Computed values

Calculations on a (10$\bar{1}$0) slab of In$_2$PbP$_2$ (P6$_3$/mmc) with r²SCAN+rVV10 yield a γ$_{surf}$ of 0.70 J m⁻².
Calculations on Li$_2$Mo$_3$S$_4$ (P1) (start: r²SCAN) with G₀W₀@r²SCAN yield a minimum direct gap from r²SCAN-based G₀W₀ of 2.13 eV and a lowest direct bandgap relative to the fundamental bandgap (one-shot GW from r2SCAN) of 0.10 eV.
Calculations on Cs2ZnHfS4 (Fddd) with DFT (r2SCAN) yield a volume per atom of 32.9 A^3/atom.
With DFT (r2SCAN), we obtain for hexagonal ZnTe (P6$_3$mc) an ε$_∞$ (r2SCAN) of 7.64. As measured, ZnTe (sphalerite, F-43m) has an electronic permittivity of 7.28.